Calculated properties

CeMnSi (P4/nmm) / DFT (r2SCAN) (remark: metallic, and in good metals electrons carry most of the heat) / bulk/shear modulus ratio: 1.28 / longitudinal wave velocity: 4.63 km s⁻¹ / transverse acoustic velocity: 2.86 km s⁻¹ / average elastic wave velocity vm: 3.16 km s⁻¹ / Debye temperature (ΘD): 341 K / κph,min: 0.76 W/mK